When HfCl4 adsorbed on a full inhibitor layer of acetylacetone (enol) (bound by Hacac + OH* → C5H7O2* + H2O; 3.3 per nm²) on non-crystalline HfO2 with 6.7 surface OH groups per square nanometer (1.19 nm² of surface per supercell) is calculated with transition-state theory on r2SCAN+rVV10 (remark: not checked against measurements; one patch of a glass that a learned potential made; the adsorbed precursor has a lower state, perhaps behind a barrier; with estimated vibrations), the Arrhenius activation energy of molecular desorption (250 °C) is 0.58 eV, the log10 of the prefactor of molecular desorption in s⁻¹ (250 °C) is 18.2, the log10 of the rate constant of molecular desorption in s⁻¹ (150 °C) is 11.3 and the log10 of the rate constant of molecular desorption in s⁻¹ (250 °C) is 12.6.
We ran r2SCAN+rVV10 on the reaction RuO4 → RuO3* + O* on clean ruthenium (10-10) surface (0.92 nm² of surface per supercell) (remark: other bonds change too; r2SCAN+rVV10's magnetism here may be an artefact) and found that its Ru-O distance at the transition state (a bond that the reaction breaks) is 3.14 Å, its lower bound on the transition state's imaginary frequency is 177 cm-1 and its zero-point correction to the transition-state energy (relative to the separated reactants) is -0.05 eV.
When the reaction Ru(EtCp)2 → Ru(EtCp)* + EtCp* (Ru(EtCp)2 = bis(ethylcyclopentadienyl)ruthenium) on clean copper (100) surface (1.01 nm² of surface per supercell) is calculated with optB88-vdW//r2SCAN+rVV10 (remark: r2SCAN+rVV10 missed its lab check on barriers; crowded by its periodic images), the activation barrier (from the adsorbed state) is 1.94 eV.
When tricarbonyl(trimethylenemethane)ruthenium adsorbed on a full inhibitor layer of methanesulfonic acid (bound by MeSO3H → CH3SO3* + ½ H2; 5.6 per nm²), less one molecule per cell, on bare TiN(100) (1.78 nm² cell) is calculated with transition-state theory on r2SCAN+rVV10 (remark: not checked against measurements; its electronic state is in doubt; with estimated vibrations), the Arrhenius activation energy of molecular desorption (250 °C) is 0.71 eV, the log10 of the prefactor of molecular desorption in s⁻¹ (250 °C) is 17.6, the log10 of the rate constant of molecular desorption in s⁻¹ (150 °C) is 9.1, the log10 of the rate constant of molecular desorption in s⁻¹ (250 °C) is 10.7 and the log10 of the rate constant of molecular desorption in s⁻¹ (350 °C) is 11.8.
When H2 adsorbed on a full inhibitor layer of (dimethylamino)dimethyl(octyl)silane (bound by SiMe2(nOct)(NMe2) + H* → SiC10H23* + C2H7N; 0.7 per nm²) on methylated amorphous SiO2 (a model of SiOCH), with 2.8 Si-CH3 and 1.4 OH per nm² (1.45 nm² cell) is calculated with r2SCAN+rVV10 (remark: one patch of a glass that a learned potential made; the slab may have a lower form), the change in the cell's dipole moment on adsorption (positive if its positive end points outward) is 0.01 e Å, the zero-point correction to the adsorption energy is 0.06 eV and the harmonic entropy of adsorption (250 °C, 1 bar) is -75 J/(mol K).
We ran transition-state theory on optB88-vdW//r2SCAN+rVV10 on the reaction [C8H17S]* + HfCp(NMe2)3 → NMe2* + [C8H17S]Hf(C5H5)(NMe2)2 (HfCp(NMe2)3 = (cyclopentadienyl)tris(dimethylamido)hafnium) at a full inhibitor layer of 1-octanethiol (bound by OctSH → C8H17S* + ½ H2; 6.1 per nm²), less one molecule per cell, on clean tungsten (110) surface (lateral cell area 1.48 nm², under 10 Pa of gas) (remark: not checked against measurements; an inhibitor lifts off the surface, over an unknown barrier; from a constrained structure, not a true saddle; with estimated vibrations) and found that its log10 of the rate constant of the reaction from the adsorbed state in s⁻¹ (250 °C) is -55.0.